First-principles data

According to RPBE, AlPdCa(100) (space group Pbcm) (slab: large) has an E_ads(O) from RPBE of -1.48 eV.
According to RPBE, Sn2Au3Cs2 (space group P21/c) (remark: relaxed again to a volume 11% larger than its try's) has an E_ads(O) from RPBE of 0.65 eV, an E_ads of OH (RPBE) of -0.48 eV and a RPBE ΔΔE_ads (O − OH) of 1.13 eV.
At the RPBE level, the (103) surface of La3Nb2N6 (space group I4/mmm) shows an E_ads(O) from RPBE of -2.311 eV.
According to RPBE, GaSmSb2(131) (space group C2221) has an E_ads(O) from RPBE of -0.56 eV, an E_ads of CO (RPBE) of -0.49 eV and a RPBE ΔΔE_ads (O − CO) of -0.07 eV.
At the RPBE level, GaNi3Nd4(100) (space group Pmm2) (slab: large) shows an E_ads(O) from RPBE of -2.61 eV.
According to RPBE, Ti2N2F(001) (space group I4/mmm) has an E_ads(O) from RPBE of 0.785 eV.
According to RPBE, Pd2MgTb2(201) (space group P4/mbm) has an E_ads(O) from RPBE of -2.66 eV, an E_ads of CO (RPBE) of -0.94 eV and a RPBE ΔΔE_ads (O − CO) of -1.72 eV.
At the RPBE level, AlGaFe14(001) (space group Cmmm) shows an E_ads(O) from RPBE of -0.714 eV.
According to RPBE, Ni5CeB2 (space group Immm) has an E_ads(O) from RPBE of -1.42 eV, an E_ads(C) from RPBE of 1.98 eV and a carbon adsorption energy minus oxygen adsorption energy calculated with the RPBE functional of 3.40 eV.
According to RPBE, VTiO3(01-12) (space group R-3) has an E_ads(O) from RPBE of -0.81 eV, an E_ads of CO (RPBE) of -0.84 eV and a RPBE ΔΔE_ads (O − CO) of 0.03 eV.
At the RPBE level, Nb3C2 (space group Fddd) (remark: −2.21 eV on another face) shows an E_ads(O) from RPBE of -2.425 eV.
According to RPBE, Ga2Co5Mn(100) (space group I4/mmm) has an E_ads(O) from RPBE of -0.28 eV.
At the RPBE level, CrB-type GaLa(010) (space group Cmcm) shows an E_ads(O) from RPBE of -1.63 eV, an E_ads of CO (RPBE) of -0.96 eV and a RPBE ΔΔE_ads (O − CO) of -0.68 eV.
According to RPBE, ReW2Ti(112) (space group Immm) has an E_ads(O) from RPBE of -1.881 eV.
At the RPBE level, Fe5SiB2(001) (space group I4/mcm) shows an E_ads(O) from RPBE of -0.013 eV.
According to RPBE, the (110) surface of CuMn2O4 (space group I41/amd) has an E_ads(O) from RPBE of 1.95 eV, an E_ads(Cl) from RPBE of -0.14 eV and an oxygen adsorption energy minus chlorine adsorption energy calculated with the RPBE functional of 2.09 eV.